| Formula | Space group | Theory | Result |
|---|---|---|---|
| CaAgRhH6 | F-43m | PBEsol | elastic stiffness coefficient c44 36.03 GPa; Poisson's ratio (Voigt–Reuss–Hill average) 0.283; longitudinal sound velocity v_l (polycrystalline) 4.571 km/s; polycrystalline shear wave velocity 2.512 km/s; θ_D^el 398.7 K |
| tetragonal PbSi6C7 | I-4m2, tetragonal | PET-OMAD-S (machine-learned potential) | elastic stiffness coefficient c44 192.8 GPa; Poisson's ratio (Voigt–Reuss–Hill average) 0.190; longitudinal sound velocity v_l (polycrystalline) 9.033 km/s; polycrystalline shear wave velocity 5.589 km/s; θ_D^el 818.4 K |
| rhombohedral Sn8Si7C | R3m, rhombohedral | PBEsol | elastic stiffness coefficient c44 30.51 GPa; Poisson's ratio (Voigt–Reuss–Hill average) 0.270; calculated Vickers hardness (empirical relation) 5.136 GPa; longitudinal sound velocity v_l (polycrystalline) 4.785 km/s; polycrystalline shear wave velocity 2.687 km/s; θ_D^el 302.4 K |
| tetragonal TiIr4Al5 | P4/mmm, tetragonal | MACE-MPA-0 (machine-learned potential) | elastic stiffness coefficient c44 123.7 GPa; Poisson's ratio (Voigt–Reuss–Hill average) 0.307; longitudinal sound velocity v_l (polycrystalline) 5.475 km/s; polycrystalline shear wave velocity 2.892 km/s; θ_D^el 398.0 K |
| tetragonal NaLaGeO4 | P4/nmm, tetragonal | PET-OMat-S (machine-learned potential) | elastic stiffness coefficient c44 54.83 GPa; Poisson's ratio (Voigt–Reuss–Hill average) 0.275; longitudinal sound velocity v_l (polycrystalline) 6.042 km/s; polycrystalline shear wave velocity 3.366 km/s; θ_D^el 473.6 K |
| W3MoAl2C2 | P3m1 | PET-OMAD-S (machine-learned potential) | elastic stiffness coefficient c44 125.1 GPa; Poisson's ratio (Voigt–Reuss–Hill average) 0.310; longitudinal sound velocity v_l (polycrystalline) 4.862 km/s; polycrystalline shear wave velocity 2.553 km/s; θ_D^el 360.2 K |
| tetragonal K5AuO2Se | P4/mmm, tetragonal | MACE-MPA-0+D3(BJ) (machine-learned potential) | elastic stiffness coefficient c44 7.14 GPa; Poisson's ratio (Voigt–Reuss–Hill average) 0.303; longitudinal sound velocity v_l (polycrystalline) 3.563 km/s; polycrystalline shear wave velocity 1.893 km/s; θ_D^el 208.5 K |
| BaCa3O4 | P63/mmc | PET-OMat-S+D3(BJ) (machine-learned potential) | elastic stiffness coefficient c44 34.30 GPa; Γ-point frequency of the computational cell's topmost phonon branch 583.4 cm-1; Poisson's ratio (Voigt–Reuss–Hill average) 0.287; longitudinal sound velocity v_l (polycrystalline) 6.023 km/s; polycrystalline shear wave velocity 3.290 km/s; θ_D^el 434.4 K |
| tetragonal KNaCdS2 | I-4m2, tetragonal | PBEsol | elastic stiffness coefficient c44 -2.45 GPa |
| MoVB4 | P6/mmm | PET-MAD-S 1.6 (machine-learned potential) | elastic stiffness coefficient c44 171.8 GPa; Poisson's ratio (Voigt–Reuss–Hill average) 0.184; longitudinal sound velocity v_l (polycrystalline) 8.400 km/s; polycrystalline shear wave velocity 5.226 km/s; θ_D^el 850.3 K |
| trigonal KRhO2 | P-3m1, trigonal | MACE-MPA-0 (machine-learned potential) | elastic stiffness coefficient c44 22.32 GPa; Poisson's ratio (Voigt–Reuss–Hill average) 0.320; longitudinal sound velocity v_l (polycrystalline) 5.377 km/s; polycrystalline shear wave velocity 2.765 km/s; θ_D^el 386.7 K |
| rhombohedral BaAg2Ga | R-3m, rhombohedral | SevenNet-l3i5 (machine-learned potential) | elastic stiffness coefficient c44 8.70 GPa; Poisson's ratio (Voigt–Reuss–Hill average) 0.372; longitudinal sound velocity v_l (polycrystalline) 3.142 km/s; polycrystalline shear wave velocity 1.417 km/s; θ_D^el 158.2 K |
| rhombohedral KNaSe6At2 | R3, rhombohedral | PET-MAD-S 1.6 (machine-learned potential) | elastic stiffness coefficient c44 2.05 GPa; Poisson's ratio (Voigt–Reuss–Hill average) 0.419; longitudinal sound velocity v_l (polycrystalline) 1.557 km/s; polycrystalline shear wave velocity 0.581 km/s; θ_D^el 57.39 K |
| In3GaNSb3 | R3m | PET-MAD-S 1.6 (machine-learned potential) | elastic stiffness coefficient c44 19.29 GPa; Poisson's ratio (Voigt–Reuss–Hill average) 0.348; calculated Vickers hardness (empirical relation) 2.606 GPa; longitudinal sound velocity v_l (polycrystalline) 3.559 km/s; polycrystalline shear wave velocity 1.718 km/s; θ_D^el 189.0 K |
| tetragonal HfPS | P4/nmm, tetragonal | MACE-MPA-0 (machine-learned potential) | elastic stiffness coefficient c44 48.22 GPa; Poisson's ratio (Voigt–Reuss–Hill average) 0.301; longitudinal sound velocity v_l (polycrystalline) 4.458 km/s; polycrystalline shear wave velocity 2.380 km/s; θ_D^el 312.0 K |
| cubic LiTaRuSi | F-43m, cubic | PBEsol | elastic stiffness coefficient c44 138.7 GPa; Poisson's ratio (Voigt–Reuss–Hill average) 0.289; longitudinal sound velocity v_l (polycrystalline) 5.822 km/s; polycrystalline shear wave velocity 3.171 km/s; θ_D^el 443.5 K |
| tetragonal CaAgGaAl2 | I4mm, tetragonal | PET-OMat-S (machine-learned potential) | elastic stiffness coefficient c44 39.83 GPa; Poisson's ratio (Voigt–Reuss–Hill average) 0.277; longitudinal sound velocity v_l (polycrystalline) 4.944 km/s; polycrystalline shear wave velocity 2.748 km/s; θ_D^el 333.6 K |
| tetragonal CaAgGa2Ge | I4mm, tetragonal | MACE-MPA-0 (machine-learned potential) | elastic stiffness coefficient c44 18.74 GPa; Poisson's ratio (Voigt–Reuss–Hill average) 0.347 |
| rhombohedral Pb4HgSe3Te2 | R3m, rhombohedral | GFN1-xTB (tight binding) | elastic stiffness coefficient c44 80.39 GPa; Poisson's ratio (Voigt–Reuss–Hill average) 0.303; longitudinal sound velocity v_l (polycrystalline) 3.892 km/s; polycrystalline shear wave velocity 2.068 km/s; θ_D^el 229.4 K |
| cubic NaAgS | F-43m, cubic | PBEsol+D3(BJ) | elastic stiffness coefficient c44 27.55 GPa; Poisson's ratio (Voigt–Reuss–Hill average) 0.310; longitudinal sound velocity v_l (polycrystalline) 4.533 km/s; polycrystalline shear wave velocity 2.377 km/s; θ_D^el 296.0 K |
| tetragonal TiSiO4 | I-4m2, tetragonal | rigid-ion Morse (force field) | elastic stiffness coefficient c44 112.7 GPa; Poisson's ratio (Voigt–Reuss–Hill average) 0.325; longitudinal sound velocity v_l (polycrystalline) 9.496 km/s; polycrystalline shear wave velocity 4.838 km/s; θ_D^el 744.9 K |
| tetragonal PdNiCuGa | I-4m2, tetragonal | MACE-MPA-0 (machine-learned potential) | elastic stiffness coefficient c44 78.42 GPa; Poisson's ratio (Voigt–Reuss–Hill average) 0.358; longitudinal sound velocity v_l (polycrystalline) 4.822 km/s; polycrystalline shear wave velocity 2.270 km/s; θ_D^el 323.2 K |
| trigonal Cd2Zn2STe3 | P3m1, trigonal | PET-OMAD-S (machine-learned potential) | elastic stiffness coefficient c44 15.94 GPa; Poisson's ratio (Voigt–Reuss–Hill average) 0.341; longitudinal sound velocity v_l (polycrystalline) 3.493 km/s; polycrystalline shear wave velocity 1.715 km/s; θ_D^el 187.2 K |
| Cd4SSe2Te | R3m | PET-MAD-S 1.6 (machine-learned potential) | elastic stiffness coefficient c44 31.27 GPa; Poisson's ratio (Voigt–Reuss–Hill average) 0.305; longitudinal sound velocity v_l (polycrystalline) 3.854 km/s; polycrystalline shear wave velocity 2.043 km/s; θ_D^el 237.5 K |
| tetragonal Cd2Hg2ZnS5 | I-4m2, tetragonal | PET-OMat-S (machine-learned potential) | elastic stiffness coefficient c44 27.12 GPa; Poisson's ratio (Voigt–Reuss–Hill average) 0.346; longitudinal sound velocity v_l (polycrystalline) 3.759 km/s; polycrystalline shear wave velocity 1.825 km/s; θ_D^el 208.3 K |
| tetragonal BaSr2Cd | I4/mmm, tetragonal | PET-OMat-S (machine-learned potential) | elastic stiffness coefficient c44 9.66 GPa; Poisson's ratio (Voigt–Reuss–Hill average) 0.230; longitudinal sound velocity v_l (polycrystalline) 2.576 km/s; polycrystalline shear wave velocity 1.525 km/s; θ_D^el 139.1 K |
| hexagonal Zr3Ta3SiAs2 | P-62m, hexagonal | SevenNet-0 (machine-learned potential) | elastic stiffness coefficient c44 42.05 GPa; Poisson's ratio (Voigt–Reuss–Hill average) 0.393; longitudinal sound velocity v_l (polycrystalline) 4.448 km/s; polycrystalline shear wave velocity 1.865 km/s; θ_D^el 237.8 K |
| ScPt2Zn | I4/mmm | MACE-MPA-0 (machine-learned potential) | elastic stiffness coefficient c44 85.89 GPa; Poisson's ratio (Voigt–Reuss–Hill average) 0.341; longitudinal sound velocity v_l (polycrystalline) 4.345 km/s; polycrystalline shear wave velocity 2.135 km/s; θ_D^el 282.9 K |
| cubic ScRuNiIn | F-43m, cubic | HSE06 | elastic stiffness coefficient c44 88.32 GPa; Poisson's ratio (Voigt–Reuss–Hill average) 0.289; longitudinal sound velocity v_l (polycrystalline) 5.446 km/s; polycrystalline shear wave velocity 2.967 km/s; θ_D^el 393.4 K |
| MgHg2Te3 | P3m1 | GAM | elastic stiffness coefficient c44 10.13 GPa; Poisson's ratio (Voigt–Reuss–Hill average) 0.312; longitudinal sound velocity v_l (polycrystalline) 2.716 km/s; polycrystalline shear wave velocity 1.419 km/s; θ_D^el 140.3 K |
| rhombohedral Ag4CaP2 | R-3m, rhombohedral | PET-OMat-S (machine-learned potential) | elastic stiffness coefficient c44 20.60 GPa; Poisson's ratio (Voigt–Reuss–Hill average) 0.364; longitudinal sound velocity v_l (polycrystalline) 3.812 km/s; polycrystalline shear wave velocity 1.762 km/s; θ_D^el 221.3 K |
| BaSrInRh3O8 | R3m | PBE0-1/3 | elastic stiffness coefficient c44 11.41 GPa; Γ-point frequency of the computational cell's topmost phonon branch 629.9 cm-1; Poisson's ratio (Voigt–Reuss–Hill average) 0.383 |